Simulation summary

MoRb2I2Cl4 (I4/mmm)
functional: r²SCAN+U+rVV10 shifted to the HSE06 gap
calculated absorption onset relative to the band gap: 1.62 eV
absorption threshold for vertical transitions at α = 10 μm⁻¹: 3.05 eV
direct-transition absorption coefficient α(589 nm): 0.24 per μm
maximum theoretical PV efficiency for a 0.5-micrometer-thick absorber (direct absorption only): 6.9 %